La2Au3Al4Si2 in #65
functional: r²SCAN
reflectivity at 450 nm: 43 %
reflectivity at 550 nm: 46 %
reflectivity at 633 nm: 48 %
reflectivity at 650 nm: 49 %